First-principles data

H₃LiS₂ [C2/m, #12] | rVV10 | effective mass of electrons 0.47 m0